According to harmonic transition-state theory on r2SCAN+rVV10//rev-vdW-DF2, the reaction HCOOH* + Br* → HCOO* + HBr* on Mo(321) (remark: the same calculation in rev-vdW-DF2 missed its lab check on barriers) has a log10 of the site-normalized forward rate constant in s⁻¹ at unit coverages, 200 °C of -2.8, a log10 of the site-normalized forward rate constant in s⁻¹ at unit coverages, 300 °C of 0.1, a log10 of the site-normalized forward rate constant in s⁻¹ at unit coverages, 400 °C of 2.2 and a log10 of the reverse rate constant in s⁻¹ at 300 °C, per site at unit coverages of 11.6. According to harmonic transition-state theory on r2SCAN+rVV10//rev-vdW-DF2, the reaction Ru(C2H5)Cp(CO)2* + O* → Ru(cyclo[CCHCHCHCH])(C2H5)(CO)2* + OH* on Ru(10-15) (remark: the same calculation in rev-vdW-DF2 missed its lab check on barriers) has a log10 of the site-normalized forward rate constant in s⁻¹ at unit coverages, 200 °C of -1.4, a log10 of the site-normalized forward rate constant in s⁻¹ at unit coverages, 300 °C of 1.0, a log10 of the site-normalized forward rate constant in s⁻¹ at unit coverages, 400 °C of 2.7 and a log10 of the reverse rate constant in s⁻¹ at 300 °C, per site at unit coverages of -12.0.